crystal & space group & method & mean nearest-neighbour (NN) distance of aluminum for a coordination number of 2 [Å] \\
\hline
monoclinic Al4N3P & Pm, #6 & r²SCAN & 1.928 \\
triclinic Al4GaN3As2 & P1, #1 & HSE06 & 1.932 \\